| compound | space group | case | method | remark | result | lab value |
|---|---|---|---|---|---|---|
| KMnS<sub>2</sub> | C2/c | +0.8% axial strain in the [100] direction | SevenNet-l3i5 (machine-learned potential) | - | average volume per atom 24 A^3/atom | - |
| HfZr3CN3 | R3m | - | PET-MAD-S 1.6 (machine-learned potential) | - | average volume per atom 12 A^3/atom | - |
| In<sub>2</sub>AlN<sub>3</sub> | C2/m | - | PET-OMat-S (machine-learned potential) | - | formation enthalpy -0.1 eV per atom | - |
| TiSSe | - | 2D form, in the unit cell of SnSSe | DFT (PBEsol) | doubtful | electron affinity χ 5.6 eV | - |
| RuNbO<sub>4</sub> | Cmmm | +2.4% biaxial strain in (100), no Poisson relaxation | DFT (PBE) | - | average nearest-neighbor distance ⟨d<sub>NN</sub>⟩ 2.034 Å; shortest O nearest-neighbour distance 2.021 Å; maximum distance from O to its first-shell neighbors 2.122 Å | - |
| FeNi<sub>2</sub>B<sub>3</sub> | C2/m | [100], [010] shear strain component = +2.25% | DFT (PBE) | - | average nearest-neighbor distance ⟨d<sub>NN</sub>⟩ 1.955 Å; shortest Fe nearest-neighbour distance 2.111 Å; maximum distance from Fe to its first-shell neighbors 2.158 Å | - |
| NaI | Fm-3m | - | HSE06 hybrid DFT | - | calculated bandgap energy 4.7 eV | band gap 5.9 eV (300 K, Tl-activated scintillator) |
| ordered Hf<sub>0.25</sub>Zr<sub>0.75</sub>S<sub>2</sub> | C222 | - | r2SCAN meta-GGA | - | average electron effective mass 0.25 m₀ | - |
| Hf<sub>3</sub>ZrCAs<sub>3</sub> | Amm2 | - | DFT (PBE) | - | N(E) within ~0.2 eV of E<sub>F</sub> 0.378 states/eV per atom | - |
| InF3 | Pm-3m | -1% biaxial strain in the (110) plane | DFT (PBE) | - | mass per unit volume 3.911 g/cm3; average nearest-neighbor distance ⟨d<sub>NN</sub>⟩ 2.086 Å; shortest In nearest-neighbour distance 2.076 Å; maximum distance from In to its first-shell neighbors 2.096 Å; strain perpendicular to the (110) plane 0.956 % | unstrained InF3 (hexagonal, R-3c): density 4.39 g/cm³ (298 K) |
| Pt<sub>3</sub>Ni<sub>3</sub>Ge<sub>2</sub>Si | Pm | (001) in-plane biaxial strain of -1.5% | DFT (PBEsol) | - | maximum distance from Ge to its first-shell neighbors 2.793 Å; strain perpendicular to the (001) plane 1.946 % | - |
| SrAl<sub>6</sub>ZrO<sub>12</sub> | C2 | (100) in-plane biaxial strain of -1% | DFT (PBE) | - | cell length a 10.58 Å; lattice parameter b 8.715 Å; unit-cell edge length c 5.937 Å; mass per unit volume 3.579 g/cm3; average nearest-neighbor distance ⟨d<sub>NN</sub>⟩ 1.811 Å; shortest Sr nearest-neighbour distance 2.390 Å | - |